Simulation summary

1. SnGaMg6 (#123): DFT-r2SCAN plasma frequency 6.99 eV, rms Fermi velocity 10.7 ×10⁵ m/s, resistivity times mean free path 11.1 ×10⁻¹⁶ Ω m², lowest plasma frequency 6.85 eV, highest plasma frequency 7.06 eV, resistivity times mean free path along best axis 11.0 ×10⁻¹⁶ Ω m²
2. Ni2DyGe2 (#139): DFT-r2SCAN plasma frequency 4.94 eV, rms Fermi velocity 4.95 ×10⁵ m/s, resistivity times mean free path 11.1 ×10⁻¹⁶ Ω m², lowest plasma frequency 4.44 eV, highest plasma frequency 5.80 eV, resistivity times mean free path along best axis 9.04 ×10⁻¹⁶ Ω m²
3. Mg5Ca2P3N2 (#139): DFT-r2SCAN plasma frequency 2.07 eV, rms Fermi velocity 2.85 ×10⁵ m/s, resistivity times mean free path 34.0 ×10⁻¹⁶ Ω m², lowest plasma frequency 1.39 eV, highest plasma frequency 2.33 eV, resistivity times mean free path along best axis 27.0 ×10⁻¹⁶ Ω m²
4. RhCo2V (#123): DFT-r2SCAN plasma frequency 4.36 eV, rms Fermi velocity 3.91 ×10⁵ m/s, resistivity times mean free path 11.4 ×10⁻¹⁶ Ω m², lowest plasma frequency 4.12 eV, highest plasma frequency 4.79 eV, resistivity times mean free path along best axis 8.75 ×10⁻¹⁶ Ω m²
5. Pt2YLa2 (#127): DFT-r2SCAN plasma frequency 2.82 eV, rms Fermi velocity 2.63 ×10⁵ m/s, resistivity times mean free path 18.2 ×10⁻¹⁶ Ω m², lowest plasma frequency 2.77 eV, highest plasma frequency 2.92 eV, resistivity times mean free path along best axis 17.8 ×10⁻¹⁶ Ω m²
6. Ca2Mg3Ga4 (Cmce): DFT-r2SCAN plasma frequency 3.63 eV, rms Fermi velocity 5.39 ×10⁵ m/s, resistivity times mean free path 21.7 ×10⁻¹⁶ Ω m², lowest plasma frequency 2.68 eV, highest plasma frequency 4.69 eV, resistivity times mean free path along best axis 14.6 ×10⁻¹⁶ Ω m²
7. Fe4Co3 (I4/mmm): DFT-r2SCAN plasma frequency 6.59 eV, rms Fermi velocity 7.29 ×10⁵ m/s, resistivity times mean free path 10.6 ×10⁻¹⁶ Ω m², lowest plasma frequency 6.38 eV, highest plasma frequency 6.69 eV, resistivity times mean free path along best axis 9.75 ×10⁻¹⁶ Ω m²
8. NiCaSi (#14): DFT-r2SCAN plasma frequency 2.58 eV, rms Fermi velocity 4.06 ×10⁵ m/s, resistivity times mean free path 31.7 ×10⁻¹⁶ Ω m², lowest plasma frequency 2.01 eV, highest plasma frequency 2.83 eV, resistivity times mean free path along best axis 25.4 ×10⁻¹⁶ Ω m²
9. Cu2ScY (#38): DFT-r2SCAN plasma frequency 3.52 eV, rms Fermi velocity 3.26 ×10⁵ m/s, resistivity times mean free path 13.8 ×10⁻¹⁶ Ω m², lowest plasma frequency 3.12 eV, highest plasma frequency 3.92 eV, resistivity times mean free path along best axis 11.1 ×10⁻¹⁶ Ω m²
10. Sn2LaLi (#63): DFT-r2SCAN plasma frequency 3.20 eV, rms Fermi velocity 6.32 ×10⁵ m/s, resistivity times mean free path 32.8 ×10⁻¹⁶ Ω m², lowest plasma frequency 1.72 eV, highest plasma frequency 3.79 eV, resistivity times mean free path along best axis 25.1 ×10⁻¹⁶ Ω m²
11. SrPt2B (P6222): DFT-r2SCAN plasma frequency 3.01 eV, rms Fermi velocity 3.44 ×10⁵ m/s, resistivity times mean free path 20.7 ×10⁻¹⁶ Ω m², lowest plasma frequency 2.26 eV, highest plasma frequency 4.12 eV, resistivity times mean free path along best axis 12.1 ×10⁻¹⁶ Ω m²
12. Sn2Pt4Ba (#140): DFT-r2SCAN plasma frequency 4.11 eV, rms Fermi velocity 5.61 ×10⁵ m/s, resistivity times mean free path 17.5 ×10⁻¹⁶ Ω m², lowest plasma frequency 3.54 eV, highest plasma frequency 5.07 eV, resistivity times mean free path along best axis 11.5 ×10⁻¹⁶ Ω m²